Computed values

GGA-PBEsol gives Zr substituting for Nb in TiNbCuAl5 in P4/mmm (1 in 4) a N(E) within ~0.4 eV of EF of 0.704 states/eV per atom.

LDA predicts that In2AlP2As in P-3m1 has a N(E) within ~0.4 eV of EF of 0.402 states/eV per atom.

r²SCAN gives Ag replacing Hg in HgMnO3 in Pm-3m (25% Ag substitution) (remark: doubtful) a N(E) within ~0.4 eV of EF of 0.333 states/eV per atom and a DOS spin polarization near EF of 0.58 %.

LDA gives MoSi4C5 in P3m1 (remark: doubtful: the average over energy may be far from the value at the Fermi level itself, and can even change the other way) a N(E) within ~0.4 eV of EF of 0.218 states/eV per atom.